Calculated properties

crystal  space group  functional  theoretical Eg (direct) [eV]  theoretical band gap with SOC [eV]
TiO(SO4)  Pnma  HSE  3.71  3.70